Calculated properties

Compound & Symmetry & Case & Method & Remark & Resistivity times mean free path, ρλ (along c) [10⁻¹⁶ Ω m²] \\
\hline
Mg2B (magnesium boride) & R-3m & - & r2SCAN+D3(BJ) & - & 16.19 \\
BaHf2As2 (barium hafnium arsenide) & I4/mmm & - & r2SCAN & - & 17.96 \\
Ag-Pt compound AgPt & P4/mmm & 1 + 1 superlattice & MS2 & - & 15.23 \\
HfZr2C2 & R-3m & on the lattice of HfTi2C2 & PBEsol & - & 22.62 \\
Ba-Sr-Pd-Mg compound BaSrPdMg & R3m & - & r2SCAN & - & 31.29 \\
LaAu2Si2 & I4/mmm & - & r2SCAN & - & 21.04 \\
V4CN & P-3m1 & on the lattice of Ta4CN & r2SCAN & - & 18.11 \\
Ba-La-Zn-Ga compound BaLaZn2Ga2 & P-3m1 & - & r2SCAN & - & 73.07 \\
Ca-Ag compound Ca3Ag & P-6m2 & - & r2SCAN & - & 15.96 \\
Hf-Zn-In compound Hf2ZnIn & P4/mmm & - & r2SCAN & doubtful: two programs disagree under PBEsol & 20.19 \\
AlRuAs & P4/nmm & on the lattice of MgRuAs & r2SCAN & - & 27.34 \\
Ag-Pd compound AgPd & P4/nmm & 2 + 2 superlattice & r2SCAN & - & 12.32 \\
Sc2MgCSb & P4/mmm & - & r2SCAN & - & 18.18 \\
Ca-Mg-Zn-Al compound CaMgZn2Al2 & P-3m1 & on the lattice of BaMgZn2Al2 & r2SCAN & - & 15.55 \\
La-Rh-Pd compound La2RhPd & P4/mmm & - & r2SCAN & - & 16.62 \\
Pt-Al compound Pt2Al3 & I4/mmm & - & BEEF-vdW & - & 56.73 \\
ZnSi (zinc silicide) & R-3m & - & r2SCAN & - & 5.696 \\
Nb2Cu & P4/nmm & - & r2SCAN & - & 14.56 \\
Sc2SeP & R-3m & - & r2SCAN & doubtful & 25.13 \\
Ni-Ga-Al compound Ni3Ga2Al & P4/mmm & - & PBEsol & - & 8.190 \\
La-Au-Ag compound LaAu2Ag2 & I4/mmm & - & r2SCAN & - & 11.69 \\
In-Al compound In2Al & P4/mmm & - & r2SCAN & - & 7.864 \\
Ta-Ni-Al compound TaNi3Al2 & P4/mmm & on the lattice of TaIr3Al2 & r2SCAN & - & 10.22 \\
SrCoRuGe2 & I-4m2 & - & r2SCAN & - & 12.72 \\